{"formula": "c-boron arsenide", "case": "interstitial tungsten atom (W_i)", "xc": "DD-RSH-CAM", "shortest W–B bond length, q = +2 [angstrom]": 2.09, "shortest W–B bond length, q = +1 [angstrom]": 2.09, "shortest W–B bond length, q = 0 [angstrom]": 2.07}